Simulation summary

Formula & Symmetry & Case & Theory & Remark & Result \\
\hline
Ag6NbTaTe8 & P-4m2 & Mn replacing Ag (site 1 of 3), 1 in every 12 substituted & PBEsol+DMFT & - & largest paramagnetic-state d-shell local moment at long times 4.520 μ_B; largest unscreened (instantaneous) d-shell local moment 4.581 μ_B \\
CoGaMnRu & F-43m & (110) slab, thickness t = 6.1 Å & PBEsol+DMFT & - & largest paramagnetic-state d-shell local moment at long times 3.665 μ_B; largest unscreened (instantaneous) d-shell local moment 3.811 μ_B \\
Cu5O8Zn & I-4m2 & Li replacing Cu (4-fold site), 1 in every 10 substituted & PBEsol+DMFT & - & largest paramagnetic-state d-shell local moment at long times 1.257 μ_B; largest unscreened (instantaneous) d-shell local moment 1.535 μ_B \\
HfIrNb2O8 & Cmmm & (010) slab, thickness t = 10.2 Å & PBEsol+DMFT & - & largest paramagnetic-state d-shell local moment at long times 0.020 μ_B; largest unscreened (instantaneous) d-shell local moment 1.409 μ_B \\
Heusler Fe2MnSi & - & Co replacing Si, 1 in every 8 substituted & PBEsol+DMFT & - & largest paramagnetic-state d-shell local moment at long times 2.572 μ_B; largest unscreened (instantaneous) d-shell local moment 2.943 μ_B \\
LaNiGeN & P4/nmm & neutral La vacancy, 32-atom cell & PBEsol+DMFT & - & largest paramagnetic-state d-shell local moment at long times 0.091 μ_B; largest unscreened (instantaneous) d-shell local moment 0.998 μ_B \\
FeSn & - & (10-11) slab, ≈8 Å thick, Sn → Ge substitution at the outermost Sn sites & PBEsol+DMFT & - & largest paramagnetic-state d-shell local moment at long times 1.892 μ_B; largest unscreened (instantaneous) d-shell local moment 2.354 μ_B; m*/m_band 3.813 \\
Ca2MnN3 & P-1 & (001) slab, thickness t = 11.5 Å & PBEsol+DMFT & - & largest paramagnetic-state d-shell local moment at long times 0.957 μ_B; largest unscreened (instantaneous) d-shell local moment 2.002 μ_B \\
β-Al2O5Ti & - & - & PBEsol+DMFT & - & largest paramagnetic-state d-shell local moment at long times 0.045 μ_B; largest unscreened (instantaneous) d-shell local moment 1.172 μ_B \\
K2TiF5 & Immm & (100) surface, 6.0 Å film & PBEsol+DMFT & - & largest paramagnetic-state d-shell local moment at long times 0.976 μ_B; largest unscreened (instantaneous) d-shell local moment 1.201 μ_B; m*/m_band 1.000 \\
ilmenite NiO3Ti & - & N replacing O, 1 in every 24 substituted & PBEsol+DMFT & not the ground state & largest paramagnetic-state d-shell local moment at long times 1.845 μ_B; largest unscreened (instantaneous) d-shell local moment 1.891 μ_B \\
NiWO4 & P2/c & Al substituting for Ni, 1 in 4 & PBEsol+DMFT & not the ground state & largest paramagnetic-state d-shell local moment at long times 1.799 μ_B; largest unscreened (instantaneous) d-shell local moment 1.870 μ_B \\